DFT results

Within PBEsol ΔSCF on r²SCAN+rVV10 geometries, a Cl atom (in Cl3Si; bonded to Si, and to Hf of the surface) of the adsorbed product of the step SiCl4 → SiCl3* + Cl* on bare (-111) surface of monoclinic HfO2 (coverage 0.76 per nm²) (remark: not checked against measurements; the product may have lower forms) is found to have an EB(Cl 2p3/2) − EB(Cl 2p3/2, Cl bonded to Si in SiCl4 gas) of -1.13 eV.

Within optB88-vdW//rev-vdW-DF2, the step in which adsorbed NH3 and adsorbed O react to give adsorbed NH2 and adsorbed OH on Si/Ti-terminated Ti5Si3(0001) (remark: the same calculation in rev-vdW-DF2 missed its lab check; the program warned about an electronic state; an adsorbed atom has sunk below the surface) is found to have a reaction barrier referenced to the separately adsorbed reactants of 1.94 eV.

substitutional B at the Σ5 (310)[001] symmetric tilt grain boundary in diamond-structure Si (substituting on the most compressed Si site, charge 0, one solute atom per 0.94 nm²) was studied in r²SCAN (remark: not checked against measurements; a carrier is delocalized, so it depends on the cell's size), where its solute binding energy relative to a substitutional site in bulk Si, negative if bound equals -0.12 eV.

Within DD-r²SCAN, the Vac_N–Al_Si complex in beta-trisilicon tetranitride (on the N site with 3 Si neighbours at a mean 1.74 Å, net spin 1 μB at charge -1 and 0 μB at charge -2) (remark: the pair isn't bound at some charges; such values missed their lab check) is found to have a photon energy of vertical emission on electron capture at charge -1, if radiative of 1.39 eV, a vertical electron photoionization energy of the defect in charge state -2 of 3.29 eV, a vertical emission energy for radiative hole capture at charge state -2 of 3.66 eV and an E_opt (vertical), hole photoionization to the valence band from charge -1 of 5.56 eV.

Within rev-vdW-DF2, the reaction 2 MoOCl4(g) + Si2H6(g) → MoSi2(s) + MoO2Cl2(g) + 3 Cl2(g) + 3 H2(g) (remark: this method missed its lab check, putting depositions too far uphill) is found to have an E_elec(products) − E_elec(reactants) of 4.33 eV, a ΔrG at 200 °C, pi = 1 bar for every gas of 2.01 eV, a ΔrG at 300 °C, pi = 1 bar for every gas of 1.57 eV and a ΔrG at 400 °C, pi = 1 bar for every gas of 1.13 eV.

Within rev-vdW-DF2, atomic Cl on the Si-terminated Mo3Si(110) surface (1.5 Cl atoms/nm², most stable site) is found to have a maximum relaxation distance of any host atom of 0.09 Å and an energy cost of distorting the host lattice of 0.09 eV.

Within r²SCAN ΔSCF on r²SCAN+rVV10 geometries, a Ti atom (in C12H21O5Ti; bonded to 2 O and 3 C, and to O of the surface) of the adsorbed product of the step O-Ti(C5Me5)(OMe)2* + O3 → O-Ti(OMe)2(C5Me5O3)* (earlier: Ti(C5Me5)(OMe)3 binds at O-H and loses OMe as MeOH) on α-cristobalite SiO2(101) slab with single (Q3) silanols at a coverage of 4.9 nm⁻² (coverage 0.61 per nm²) (remark: its lab check passed, but had no case like this; its calibration, in a metal, may not carry over; the product may have lower forms; less sure for a transition metal in a compound) is found to have a BE(Ti 2p3/2) relative to E_vac of the surface prior to adsorption (single-line experimental calibration) of 462.37 eV.

One Kr atom in hydrogenated amorphous silicon, with 10% H (modelled as H12Si108) (at one cell's lowest site, centred 2.16 Å from the nearest atom of the undisturbed glass, closest contact Kr to H 2.54 Å) was studied in PBE0-D3(BJ) on r²SCAN+rVV10 geometries (remark: not checked against measurements; a learned potential made the glass), where its gas insertion energy E_ins (w.r.t. the free gas, negative for binding) equals 0.20 eV.

missing O atom with N added, near the boundary of amorphous Al2O3 on amorphous InGaZnO4 (1.5 Å into the amorphous InGaZnO4 from interface 1) was studied in TASK (remark: one site in one model; the glass itself may hold the carrier; the defect moves or rebonds away from this site; the same calculation in HSE06 missed its lab check), where its thermodynamic transition level ε(+4/+1) relative to the valence band maximum of amorphous InGaZnO4 equals 0.95 eV.

near-interface O_C in SiO2/4H-SiC (polar faces) (3.6 Å into the 4H-SiC from interface 2, the C face, (000-1), of 4H-SiC against SiO2, at a site bonded to 4 Si) was studied in HISS (remark: one site in one model; one charge is only metastable; the same calculation in HSE06 missed its lab check), where its defect level (0/-1) above EV of 4H-SiC equals 3.94 eV.

Within r²SCAN, crystalline germanium (Fd-3m) doped to 1.4×10²¹ cm⁻³ with substitutional vanadium (3.12 atomic percent) (periodic array of neutral dopants, at the undoped r2SCAN lattice, no spin-orbit coupling, conduction band edge taken at L) (remark: the same calculation in HSE06 missed its lab check) is found to have a blue shift of the absorption edge of the undoped host at the same hole concentration in jellium of 0.916 eV, an optical effective mass of the undoped host with the same number of holes in a jellium background of 0.318 m_e and an unscreened plasmon energy of the undoped host at matched hole density in a homogeneous neutralizing background of 2.43 eV.

Within ωB97X-D3(BJ), gaseous SbMe2(NHtBu)⁺ (doublet, cation of: (tert-butylamido)dimethylantimony) is found to have a Sb Hirshfeld charge of 0.59 e, a least positive Hirshfeld charge on one methyl ligand of 0.06 e, a highest Hirshfeld charge on any one methyl ligand of 0.08 e, a Hirshfeld group charge of t-BuNH of 0.28 e, a Hirshfeld spin population on the Sb atom of 0.37 and a Hirshfeld spin population per methyl ligand (minimum value) of 0.06.

Within DD-PBE0 on HSE06 geometries, Ca on Al's site next to interstitial H in alpha-Al2O3 (R-3c) (charge -1, spin 1/2, about C1 symmetry, nucleus: Ca with 6 O at 2.07 to 2.29 Å, part of the defect, 2.71 Å from the atom with the most spin) (remark: this charge is never the stable one; the isotropic part lacks core polarization) is found to have an isotropic ⁴³Ca hyperfine coupling a of 1.40 MHz and an anisotropic ⁴³Ca hyperfine constant b (A∥ = a + 2b) of -0.12 MHz.

An O atom (bonded to 1 H at 0.98 Å, 1 Fe at 2.18 Å and 2 In at 2.32 to 2.37 Å; bonded to the added H and Fe; 4.5 Å into the bixbyite In2O3 from the interface) at Fe on In's site with added H (charge +1; spin moment 5 μB; 3.8 Å into the bixbyite In2O3 from the interface) in a stack of bixbyite-In2O3(001)/a-Al2O3 heterostructure was studied in r²SCAN ΔSCF on HSE06 geometries (remark: atoms' shifts narrowly missed their lab check; one small model of the interface; the mean of any spin-split line), where its core-level O 1s binding-energy shift (relative to the mean line inside the bixbyite In2O3 without the defect) equals 1.91 eV.

An ordered monolayer of the phosphonic acid C7H9O3P (R-PO(OH)2 → RPO3H* + ½ H2, R = benzyl) on Mo(110) (clean surface) (3.58 molecules per nm², 1 per cell) was studied in rev-vdW-DF2 (remark: this kind of calculation missed its lab check; such changes were mostly too negative), where its overlayer-induced change in work function ΔW equals -2.19 eV.

Within r²SCAN+rVV10, HfO2 in the tetragonal P42/nmc structure with Sc replacing 6.25% of the cations and H replacing 3.12% of the anions (stress-free, one quasi-random Hf30Sc2O62H2 cell) (remark: this method missed its lab check) is found to have an E − E_Pca2_1 of 70.0 meV per formula unit.